formula  space group  case  theory  E_form [eV/atom]
tetragonal CaRu2GeAs  I4mm  -  r2SCAN  -0.68
monoclinic Sn4PtS8Se2  Cm  two-dimensional crystal, 1 layer  r2SCAN+D3(BJ)  -0.48